CaLiP (space group P4/nmm) by PET-MAD-S 1.6 (machine-learned potential) -> energy of formation -1.18 eV/atom
RuWNbC3 (space group Amm2) by LDA (remark: doubtful: it includes the strain energy of another functional's geometry) -> energy of formation -0.02 eV/atom
ordered BeCd0.5Zn0.5SeS (space group C2) by GGA-PBEsol -> energy of formation -0.76 eV/atom
LaInSeS (space group Pm) by MACE-MPA-0 (machine-learned potential) -> energy of formation -1.33 eV/atom
GaAg3Ba2 (space group Pmm2) by GGA-PBEsol -> energy of formation -0.28 eV/atom
PbBaF4 (space group P4/mmm) by r²SCAN -> energy of formation -3.34 eV/atom
AuK3Rb2O2Te (space group Pmm2) by GGA-PBEsol -> energy of formation -1.05 eV/atom
ZrPt3S5Te3 (space group P3m1) by BEEF-vdW -> energy of formation -0.52 eV/atom